Calculated properties

Within optB88-vdW//rev-vdW-DF2, adsorbed NH on the (211) surface of iridium (simulation cell of 1.09 nm² in the surface plane) is found to have a ΔE<sub>f</sub> per adsorbate at 14.6 nm^-2 vs. NH<sub>3</sub>(g) and H<sub>2</sub>(g), mean of 0.69 eV and a ΔE<sub>f</sub> per adsorbate at 16.4 nm^-2 vs. NH<sub>3</sub>(g) and H<sub>2</sub>(g), mean of 0.81 eV. Within r²SCAN+rVV10//rev-vdW-DF2, an adlayer of Me-amd on Ni/Si-terminated NiSi(010) (axes b < a < c) (1.16 nm² cell, Me-amd: N,N'-dimethylacetamidinate) (remark: not checked against measurements) is found to have a mean energy of formation per adspecies at a surface density of 0.9 nm⁻², relative to CH<sub>4</sub>(g), NH<sub>3</sub>(g) and H<sub>2</sub>(g) of 2.44 eV, a mean energy of formation per adspecies at a surface density of 1.7 nm⁻², relative to CH<sub>4</sub>(g), NH<sub>3</sub>(g) and H<sub>2</sub>(g) of 2.60 eV, a mean energy of formation per adspecies at a surface density of 2.6 nm⁻², relative to CH<sub>4</sub>(g), NH<sub>3</sub>(g) and H<sub>2</sub>(g) of 2.75 eV and a mean energy of formation per adspecies at a surface density of 3.5 nm⁻², relative to CH<sub>4</sub>(g), NH<sub>3</sub>(g) and H<sub>2</sub>(g) of 3.12 eV.